First-principles data

We ran PBEsol on a kink in a ledge lying along [011] on the (100) surface plane of iridium (Ir) [No. 225] (vicinal model: unreconstructed (29 -5 3), interkink distance = 10.8 Å, terrace width = 9.8 Å, Ir site average for coordination 10 within 3.25 Å) and found that its outward displacement from the bulk position normal to the vicinal surface is 0.05 Å, its mean signed deviation of bond lengths from their bulk values is -0.5 % and its εd − EF (occupied states only) is -3.39 eV.